Computed values

Compound  Space group  Case  Functional  Result
ordered SrHf0.5Ti0.5O3  I4/m, no. 87  In on the Ti site, site fraction 1/4  GGA-PBEsol  length of lattice vector a 5.671 Å; unit-cell parameter c 8.023 Å; average of the 6 shortest interatomic distances from the doping site 2.103 Å; per-atom volume change ΔV/V_0 2.244 %
Ba2LiInO4  P4/mmm, no. 123  La on the Ba site, 25% La doping  GGA-PBEsol  length of lattice vector a 4.178 Å; unit-cell parameter c 8.126 Å; average of the 8 shortest interatomic distances from the doping site 2.713 Å; per-atom volume change ΔV/V_0 0.063 %